Computed values

compound  space group  system  functional  remark  density of states within about 0.4 eV of the Fermi level [states/eV per atom]
MoTaS$_{2}$Se$_{2}$  P-6m2, No. 187  substitutional Nb on the Ta site, on 1 of 4 sublattice sites  DFT (LDA)  doubtful: the cells may differ in a second way, such as a distortion that only some of them made, so their differences needn't come from the stated change  0.455
HfTiSi4  Pm  -  DFT-r2SCAN  -  0.256
V$_{5}$B$_{2}$Si  Fmmm, No. 69  substitutional C on the B site, on 1 of 8 sublattice sites  DFT-r2SCAN  -  0.390
SnGaAg$_{4}$Cu$_{2}$  Amm2, No. 38  -  optB86b-vdW  -  0.301